Computed values

We ran PBE+D3(BJ) on InSn3 in I4/mmm (remark: doubtful) and found that its energy of mixing from In and Sn in the I4/mmm structure is -2.580 meV/atom.